Relaxed structures from a DFT study of Si on Al's site next to a vacancy of La in LaAlO3 (R-3c)

They can include metastable forms and reference structures, such as a clean host or a free molecule. Learned potentials proposed many of the starting structures, and made any amorphous part.

A periodic cell (Al31La31O96Si, charge -1, net moment 1 μB), relaxed in HSEsol:
159
Lattice="0 0 -12.9794 0 -12.2856 4.3265 -10.6397 6.1428 4.3265" pbc="T T T"
O -1.378 -0.636 -11.868
La -2.599 -4.604 -9.736
O -0.154 -4.607 -9.727
O -1.294 -2.182 -9.691
O -2.86 -0.02 -9.724
La -7.99 4.612 -9.726
Al -2.676 -7.668 -8.642
Al -5.351 -3.038 -8.627
O -4.035 -4.012 -7.673
La -2.65 -10.754 -7.569
O -1.388 -8.588 -7.61
O -2.457 -6.154 -7.555
O -5.098 -1.533 -7.565
La -2.629 -1.522 -7.562
O -6.689 0.623 -7.628
O -1.383 0.629 -7.603
O -7.791 3.059 -7.556
O -9.354 5.231 -7.621
O -4.055 -8.306 -7.534
O -6.638 -3.707 -7.464
O -1.37 -3.72 -7.533
O -9.355 0.901 -7.535
O -4.038 0.918 -7.52
Al -5.32 -9.206 -6.49
Al -0.004 -9.219 -6.484
Al -2.667 -4.617 -6.497
Al -5.327 -0.002 -6.491
Al -7.979 4.606 -6.482
O -1.297 -10.131 -5.465
O -3.96 -5.506 -5.462
O -6.608 -0.908 -5.459
O -1.28 -0.897 -5.451
O -3.947 -9.849 -5.368
O -5.509 -7.682 -5.422
La -2.652 -7.684 -5.397
O -0.188 -7.671 -5.411
O -6.625 -5.277 -5.388
O -1.301 -5.241 -5.351
O -8.146 -3.084 -5.386
La -5.342 -3.076 -5.4
O -2.862 -3.065 -5.434
La 0 -3.062 -5.409
O -9.278 -0.645 -5.365
O -3.949 -0.622 -5.351
La -7.991 1.529 -5.412
O -5.534 1.536 -5.405
O -9.27 3.713 -5.445
Al -2.653 -10.747 -4.318
Al -5.324 -6.148 -4.337
Al -0.002 -6.141 -4.32
Al -7.979 -1.537 -4.336
Al -2.65 -1.529 -4.326
Al -10.629 3.079 -4.317
Al -5.333 3.071 -4.319
O -4.027 -7.045 -3.299
O -10.45 -4.609 -3.251
O -5.143 -4.607 -3.257
O -1.354 -2.452 -3.312
O -6.683 -2.423 -3.286
O -7.796 0.014 -3.263
La -5.319 -0.01 -3.251
O -9.347 2.19 -3.263
O -4.044 2.151 -3.292
La -5.317 -9.215 -3.237
O -2.457 -9.208 -3.25
O -6.687 -6.79 -3.209
O -1.374 -6.758 -3.183
La -7.981 -4.604 -3.243
La -2.656 -4.607 -3.242
O -9.355 -2.165 -3.201
O -4.016 -2.177 -3.192
La -10.629 -0.004 -3.234
O -2.457 -0.01 -3.232
O -6.702 2.456 -3.183
O -10.474 4.597 -3.23
Al -2.657 -7.685 -2.161
Al -5.322 -3.071 -2.157
Al -0.002 -3.074 -2.168
Al -7.975 1.541 -2.167
Al -2.657 1.534 -2.169
O -0.215 -10.763 -1.074
La -2.655 -10.745 -1.082
O -3.965 -8.582 -1.129
La -10.629 -6.131 -1.067
O -8.15 -6.138 -1.101
La -5.339 -6.137 -1.092
O -2.866 -6.146 -1.058
O -6.614 -3.972 -1.135
O -1.303 -3.964 -1.135
O -9.275 -3.716 -1.052
La -7.995 -1.549 -1.069
O -5.504 -1.535 -1.08
La -2.659 -1.535 -1.084
O -0.179 -1.53 -1.111
O -3.949 0.639 -1.12
O -9.271 0.662 -1.129
La -5.327 3.046 -1.083
O -6.609 -8.304 -1.026
O -1.317 -8.327 -1.023
O -3.96 -3.712 -1.029
O -6.614 0.9 -1.043
O -8.135 3.117 -1.018
O -9.265 5.345 -0.996
Al -2.668 -4.598 0.009
Al -5.323 -0.004 0.002
Al -7.983 -4.609 0.053
O -6.639 -5.534 0.98
O -1.373 -5.492 1.046
O -9.4 -5.312 1.029
O -7.82 -3.006 0.99
O -9.342 -0.871 1.024
O -4.036 -0.898 1.042
O -6.749 3.744 0.996
O -1.387 -9.851 1.117
O -5.123 -7.695 1.115
La -2.631 -7.688 1.071
La -7.999 -7.609 1.107
La -10.552 -3.117 1.149
La -5.382 -3.07 1.086
O -2.455 -3.063 1.072
O -6.684 -0.631 1.128
O -10.447 1.546 1.082
La -7.985 1.509 1.092
O -5.151 1.556 1.073
O -9.286 3.967 1.087
O -4.038 -5.212 1.185
Al -5.366 -6.175 2.145
Al -10.588 -6.125 2.185
Al -7.984 -1.583 2.179
Al -2.668 -1.545 2.158
O -2.868 -9.186 3.23
O -1.315 -7.019 3.207
O -3.965 -2.495 3.179
O -9.346 -2.293 3.21
La -10.627 -0.031 3.245
O -8.146 0.023 3.227
La -5.335 0.012 3.244
O -6.615 2.195 3.19
O -1.294 -11.365 3.298
O -6.655 -7.115 3.253
O -4.005 -6.715 3.329
O -5.52 -4.619 3.252
O -6.573 -2.122 3.293
O -9.273 2.448 3.289
Al 0 -12.282 4.315
Si -7.991 -7.648 4.315
Al -10.597 -3.095 4.313
Al -7.979 1.529 4.328
La -8.002 -1.618 5.348
O -7.839 -6.273 5.423
La -10.582 -6.09 5.363
La -5.368 -6.135 5.416
O -10.493 -1.529 5.423
La -10.632 3.074 5.4
O -9.405 -3.918 5.472
Al -7.988 -4.61 6.434
Al -10.634 -0.004 6.487
O -9.262 -5.517 7.524
La -10.63 -3.071 7.558

A periodic cell (Al31La31O96Si, charge -2), relaxed in HSEsol:
159
Lattice="0 0 -12.9794 0 -12.2856 4.3265 -10.6397 6.1428 4.3265" pbc="T T T"
O -1.408 -0.617 -11.889
Al -0.038 -6.116 -10.799
O -1.226 -7.086 -9.718
O -0.005 -4.609 -9.724
O -3.986 -2.31 -9.725
O -1.229 -2.129 -9.722
O -2.801 0.016 -9.742
La -0.005 -0.007 -9.736
O -6.569 2.179 -9.729
La -7.98 4.598 -9.73
Al -2.668 -7.626 -8.665
Al -5.271 -3.091 -8.665
Al -0.042 -3.105 -8.665
Al -2.658 1.529 -8.65
O -1.419 -8.552 -7.556
La -0.049 -6.107 -7.637
O -6.701 -3.71 -7.56
O -5.17 -1.552 -7.55
La -2.667 -1.595 -7.637
O -6.726 0.624 -7.569
O -1.421 0.619 -7.567
O -4.076 0.905 -7.574
O -7.819 3.067 -7.57
La -5.324 3.066 -7.569
O -9.4 5.228 -7.564
O -4.054 -8.305 -7.55
O -2.538 -6.115 -7.444
O -4.03 -3.959 -7.44
O -1.418 -3.745 -7.444
Al -5.315 -9.207 -6.488
Al -0.001 -9.194 -6.491
Al -7.963 -4.617 -6.491
Si -2.66 -4.607 -6.521
Al -5.316 -0.009 -6.488
Al -0.018 -0.011 -6.491
Al -7.99 4.604 -6.491
O -1.243 -10.109 -5.402
O -3.91 -9.843 -5.4
O -5.463 -7.661 -5.414
La -2.66 -7.684 -5.409
O -0.169 -7.668 -5.403
O -9.215 -5.528 -5.403
O -3.855 -5.461 -5.43
O -6.552 -5.235 -5.409
O -1.322 -5.218 -5.434
O -8.129 -3.084 -5.401
La -5.326 -3.069 -5.409
O -2.799 -3.146 -5.43
O -6.566 -0.907 -5.395
O -1.254 -0.923 -5.403
O -9.222 -0.655 -5.421
O -3.899 -0.654 -5.42
La -8.016 1.536 -5.411
O -5.463 1.527 -5.402
La -2.668 1.539 -5.404
O -9.223 3.725 -5.385
Al -5.323 -6.14 -4.332
Al -0.002 -6.147 -4.332
Al -7.987 -1.534 -4.323
Al -2.656 -1.535 -4.332
Al -5.322 3.074 -4.327
O -4.065 -7.043 -3.265
O -6.742 -6.776 -3.261
O -1.409 -6.768 -3.255
O -10.48 -4.595 -3.25
O -5.162 -4.61 -3.256
O -1.417 -2.439 -3.25
O -4.073 -2.172 -3.27
O -2.502 0.012 -3.262
O -2.496 -9.219 -3.237
La 0 -9.212 -3.24
La -7.98 -4.609 -3.24
La -2.661 -4.607 -3.214
O -6.741 -2.443 -3.231
O -9.399 -2.151 -3.246
O -7.823 0.006 -3.248
La -5.324 0.007 -3.242
La -0.003 0 -3.24
O -9.403 2.182 -3.218
O -4.08 2.167 -3.237
O -6.741 2.441 -3.248
O -10.507 4.587 -3.235
La -7.983 4.608 -3.246
Al -2.659 -7.677 -2.157
Al -5.32 -3.074 -2.157
Al -0.003 -3.071 -2.157
Al -7.99 1.537 -2.162
O -0.177 -10.756 -1.076
O -3.915 -8.585 -1.091
O -6.57 -8.314 -1.095
O -1.246 -8.305 -1.089
O -8.134 -6.133 -1.086
La -5.315 -6.142 -1.063
O -2.817 -6.14 -1.101
La -0.005 -6.139 -1.062
O -6.565 -3.984 -1.084
O -1.253 -3.979 -1.102
O -9.223 -3.684 -1.082
O -3.906 -3.706 -1.106
La -7.973 -1.531 -1.077
O -5.474 -1.532 -1.09
La -2.662 -1.541 -1.063
O -0.164 -1.538 -1.083
O -9.253 0.632 -1.088
O -3.912 0.632 -1.09
O -6.582 0.896 -1.082
La -10.636 3.074 -1.083
O -8.139 3.067 -1.068
Al -0.012 -9.209 0.005
Al -7.97 -4.6 0.005
Al -2.66 -4.607 0.048
Al -5.318 0 -0.001
Al 0 -0.013 0.005
O -1.342 -5.527 0.989
O -4.12 -5.288 0.986
O -2.525 -3.003 0.986
O -1.418 -9.83 1.084
O -5.187 -7.683 1.069
La -2.667 -7.588 1.146
O -6.744 -5.514 1.096
O -9.403 -5.238 1.077
O -7.81 -3.072 1.083
La -5.239 -3.111 1.146
La -0.076 -3.122 1.146
O -9.383 -0.911 1.071
O -4.066 -0.88 1.075
O -6.728 -0.622 1.084
O -10.489 1.541 1.056
La -7.974 1.535 1.085
O -5.16 1.546 1.077
O -6.729 3.7 1.085
O -9.39 3.988 1.09
Al -2.658 -10.74 2.162
Al -5.279 -6.124 2.18
Al -2.665 -1.581 2.18
Al -7.973 -1.542 2.162
O -1.24 -11.39 3.234
La -5.301 -9.183 3.242
La -0.004 -9.207 3.243
O -6.592 -7.045 3.237
O -9.242 -6.776 3.246
La -7.972 -4.608 3.243
O -9.241 -2.446 3.239
O -8.134 -0.001 3.237
La -5.303 -0.032 3.242
O -9.226 2.434 3.23
O -2.798 -9.233 3.269
O -3.986 -6.906 3.25
O -5.522 -4.61 3.262
O -6.594 -2.175 3.263
Al -7.976 -7.674 4.33
Al -7.981 1.533 4.326
La -5.266 -6.118 5.342
La -2.659 -10.748 5.407
O -7.808 -6.142 5.407
O -9.384 -3.984 5.408
O -10.474 -1.544 5.417
La -7.98 -1.538 5.407
O -9.374 0.89 5.396
